Q: What does r2SCAN and HSE06 give for Cu2 Ga1 Gd1 O7 Sr2 (Ima2, no. 46)?
A: The maximum longitudinal piezoelectric coefficient e<sub>33</sub>* is 0.64 C/m2, the maximum longitudinal piezoelectric strain coefficient is 3.3 pC/N, the maximum shear piezoelectric response d<sub>shear</sub> is 5.5 pC/N, the hydrostatic piezoelectric strain coefficient (magnitude) is 0.4 pC/N, the effective g<sub>33</sub> along the optimum direction is 22.5 mV m/N and the max. thickness-mode k² is 1.1 %.

Task: estimate the HSE06+SOC result for holes in PbZrO3 (Amm2).
Answer: largest ratio of power factor to scattering time at 300 K with a thermopower of at least 100 μV/K in magnitude 3.5 ×10¹⁰ W/(m K² s) and largest ratio of power factor to scattering time at 600 K with a thermopower of at least 100 μV/K in magnitude 27 ×10¹⁰ W/(m K² s)